- clean Ru(0001), reaction RuO4 → RuO3* + O* at a full inhibitor layer of isopropanol (bound by iPrOH → C3H7O* + ½ H2; 3.8 per nm²), in-plane cell area 1.57 nm²: rev-vdW-DF2//r2SCAN+rVV10 (remark: not checked against measurements; the inhibitors move aside, over an unknown barrier) ΔE_rxn (separated reactants → adsorbed products) -4.89 eV
- surface reaction Zn(C2H5)2F_ads → Zn(C2H5)2_ads + F_ads on single-crystal Mo(110): RPBE//rev-vdW-DF2 (remark: this method puts whole depositions too far uphill; a bond is so stretched that an adsorbate may be little more than its pieces) ΔE_r (each adsorbed species calculated separately) -0.39 eV